First-principles data

With r2SCAN meta-GGA, we obtain for tetragonal La5Cu4Ag in #123 a plasma frequency of 4.89 eV, a rms Fermi velocity of 5.67 ×10⁵ m/s, a resistivity times mean free path of 12.1 ×10⁻¹⁶ Ω m², a lowest plasma frequency of 4.29 eV, a highest plasma frequency of 5.16 eV and a resistivity times mean free path along best axis of 10.9 ×10⁻¹⁶ Ω m².
Calculations on Ti3GeN in Cmcm with r2SCAN meta-GGA yield a plasma frequency of 3.25 eV, a rms Fermi velocity of 3.40 ×10⁵ m/s, a resistivity times mean free path of 16.6 ×10⁻¹⁶ Ω m², a lowest plasma frequency of 2.21 eV, a highest plasma frequency of 4.48 eV and a resistivity times mean free path along best axis of 9.31 ×10⁻¹⁶ Ω m².
Calculations on cubic ScRhGa3 in #221 with r2SCAN meta-GGA yield a plasma frequency of 2.95 eV, a rms Fermi velocity of 3.52 ×10⁵ m/s and a resistivity times mean free path of 21.8 ×10⁻¹⁶ Ω m².
Calculations on monoclinic Ba8IrO2 in #12 with r2SCAN+rVV10 yield a plasma frequency of 1.28 eV, a rms Fermi velocity of 2.44 ×10⁵ m/s, a resistivity times mean free path of 78.7 ×10⁻¹⁶ Ω m², a lowest plasma frequency of 0.95 eV, a highest plasma frequency of 1.65 eV and a resistivity times mean free path along best axis of 50.8 ×10⁻¹⁶ Ω m².
With r2SCAN meta-GGA, we obtain for orthorhombic Nb3RhN in #63 a plasma frequency of 3.60 eV, a rms Fermi velocity of 3.09 ×10⁵ m/s, a resistivity times mean free path of 12.6 ×10⁻¹⁶ Ω m², a lowest plasma frequency of 3.16 eV, a highest plasma frequency of 4.22 eV and a resistivity times mean free path along best axis of 9.86 ×10⁻¹⁶ Ω m².
With r2SCAN meta-GGA, we obtain for monoclinic MnFe in #8 a plasma frequency of 2.60 eV, a rms Fermi velocity of 2.23 ×10⁵ m/s, a resistivity times mean free path of 17.5 ×10⁻¹⁶ Ω m², a lowest plasma frequency of 1.00 eV, a highest plasma frequency of 3.28 eV and a resistivity times mean free path along best axis of 11.2 ×10⁻¹⁶ Ω m².
Calculations on Fe3GaGe2 in P6/mmm with r2SCAN meta-GGA yield a plasma frequency of 2.55 eV, a rms Fermi velocity of 3.46 ×10⁵ m/s, a resistivity times mean free path of 30.1 ×10⁻¹⁶ Ω m², a lowest plasma frequency of 2.25 eV, a highest plasma frequency of 3.07 eV and a resistivity times mean free path along best axis of 27.2 ×10⁻¹⁶ Ω m².
Calculations on monoclinic Zr2GaP in #11 with r2SCAN meta-GGA yield a plasma frequency of 3.31 eV, a rms Fermi velocity of 5.05 ×10⁵ m/s, a resistivity times mean free path of 24.2 ×10⁻¹⁶ Ω m², a lowest plasma frequency of 2.95 eV, a highest plasma frequency of 3.61 eV and a resistivity times mean free path along best axis of 20.2 ×10⁻¹⁶ Ω m².
Calculations on Ta5Ge3 in I4/mcm with r2SCAN meta-GGA yield a plasma frequency of 4.01 eV, a rms Fermi velocity of 5.23 ×10⁵ m/s, a resistivity times mean free path of 16.7 ×10⁻¹⁶ Ω m², a lowest plasma frequency of 3.85 eV, a highest plasma frequency of 4.08 eV and a resistivity times mean free path along best axis of 16.2 ×10⁻¹⁶ Ω m².
With r2SCAN+rVV10, we obtain for cubic RbBi2 in #227 a plasma frequency of 6.54 eV, a rms Fermi velocity of 12.1 ×10⁵ m/s and a resistivity times mean free path of 14.4 ×10⁻¹⁶ Ω m².
Calculations on orthorhombic CaBi2NpO8 in #65 with r2SCAN meta-GGA yield a plasma frequency of 1.34 eV, a rms Fermi velocity of 2.63 ×10⁵ m/s, a resistivity times mean free path of 86.0 ×10⁻¹⁶ Ω m², a lowest plasma frequency of 0.70 eV, a highest plasma frequency of 2.04 eV and a resistivity times mean free path along best axis of 42.6 ×10⁻¹⁶ Ω m².
With r2SCAN meta-GGA, we obtain for Y2ON in C2/c a plasma frequency of 5.43 eV, a rms Fermi velocity of 8.45 ×10⁵ m/s, a resistivity times mean free path of 14.5 ×10⁻¹⁶ Ω m², a lowest plasma frequency of 5.13 eV, a highest plasma frequency of 5.64 eV and a resistivity times mean free path along best axis of 13.7 ×10⁻¹⁶ Ω m².
With r2SCAN meta-GGA, we obtain for tetragonal Mg4Sb2N in #139 a plasma frequency of 3.07 eV, a rms Fermi velocity of 4.10 ×10⁵ m/s, a resistivity times mean free path of 23.2 ×10⁻¹⁶ Ω m², a lowest plasma frequency of 2.73 eV, a highest plasma frequency of 3.22 eV and a resistivity times mean free path along best axis of 20.8 ×10⁻¹⁶ Ω m².
With r2SCAN meta-GGA, we obtain for cubic TaRh2Cu in #225 a plasma frequency of 3.52 eV, a rms Fermi velocity of 5.25 ×10⁵ m/s and a resistivity times mean free path of 23.0 ×10⁻¹⁶ Ω m².
Calculations on monoclinic MnAsS in #14 with r2SCAN meta-GGA yield a plasma frequency of 1.76 eV, a rms Fermi velocity of 2.65 ×10⁵ m/s, a resistivity times mean free path of 45.0 ×10⁻¹⁶ Ω m², a lowest plasma frequency of 1.24 eV, a highest plasma frequency of 2.11 eV and a resistivity times mean free path along best axis of 30.3 ×10⁻¹⁶ Ω m².
Calculations on RaAgAmS3 in C2/m with r2SCAN+rVV10 yield a plasma frequency of 1.08 eV, a rms Fermi velocity of 1.80 ×10⁵ m/s, a resistivity times mean free path of 81.1 ×10⁻¹⁶ Ω m², a lowest plasma frequency of 0.39 eV, a highest plasma frequency of 1.62 eV and a resistivity times mean free path along best axis of 37.7 ×10⁻¹⁶ Ω m².
Calculations on LaNi2Rh3 in P6/mmm with r2SCAN meta-GGA yield a plasma frequency of 4.67 eV, a rms Fermi velocity of 3.79 ×10⁵ m/s, a resistivity times mean free path of 9.24 ×10⁻¹⁶ Ω m², a lowest plasma frequency of 4.33 eV, a highest plasma frequency of 4.84 eV and a resistivity times mean free path along best axis of 9.06 ×10⁻¹⁶ Ω m².
With r2SCAN meta-GGA, we obtain for tetragonal La5Ru2Ag in #140 a plasma frequency of 2.58 eV, a rms Fermi velocity of 3.10 ×10⁵ m/s, a resistivity times mean free path of 24.6 ×10⁻¹⁶ Ω m², a lowest plasma frequency of 2.47 eV, a highest plasma frequency of 2.78 eV and a resistivity times mean free path along best axis of 22.3 ×10⁻¹⁶ Ω m².
Calculations on hexagonal PaOsSn in #189 with r2SCAN meta-GGA yield a plasma frequency of 1.87 eV, a rms Fermi velocity of 2.88 ×10⁵ m/s, a resistivity times mean free path of 46.2 ×10⁻¹⁶ Ω m², a lowest plasma frequency of 1.51 eV, a highest plasma frequency of 2.45 eV and a resistivity times mean free path along best axis of 28.2 ×10⁻¹⁶ Ω m².
With r2SCAN meta-GGA, we obtain for orthorhombic Ni3Pt3Al2 in #47 a plasma frequency of 4.07 eV, a rms Fermi velocity of 4.37 ×10⁵ m/s, a resistivity times mean free path of 14.3 ×10⁻¹⁶ Ω m², a lowest plasma frequency of 3.95 eV, a highest plasma frequency of 4.30 eV and a resistivity times mean free path along best axis of 13.7 ×10⁻¹⁶ Ω m².
With r2SCAN meta-GGA, we obtain for orthorhombic UFeAl in #38 a plasma frequency of 2.54 eV, a rms Fermi velocity of 1.95 ×10⁵ m/s, a resistivity times mean free path of 19.5 ×10⁻¹⁶ Ω m², a lowest plasma frequency of 2.03 eV, a highest plasma frequency of 3.18 eV and a resistivity times mean free path along best axis of 14.0 ×10⁻¹⁶ Ω m².
Calculations on tetragonal Y2FeAuC in #123 with r2SCAN meta-GGA yield a plasma frequency of 3.06 eV, a rms Fermi velocity of 4.35 ×10⁵ m/s, a resistivity times mean free path of 24.5 ×10⁻¹⁶ Ω m², a lowest plasma frequency of 2.97 eV, a highest plasma frequency of 3.23 eV and a resistivity times mean free path along best axis of 24.3 ×10⁻¹⁶ Ω m².
With r2SCAN meta-GGA, we obtain for TbCu2In in Fm-3m a plasma frequency of 5.01 eV, a rms Fermi velocity of 7.29 ×10⁵ m/s and a resistivity times mean free path of 14.9 ×10⁻¹⁶ Ω m².
Calculations on Ca2Mg3In in R-3m with r2SCAN meta-GGA yield a plasma frequency of 4.77 eV, a rms Fermi velocity of 6.27 ×10⁵ m/s, a resistivity times mean free path of 14.7 ×10⁻¹⁶ Ω m², a lowest plasma frequency of 4.42 eV, a highest plasma frequency of 5.41 eV and a resistivity times mean free path along best axis of 12.3 ×10⁻¹⁶ Ω m².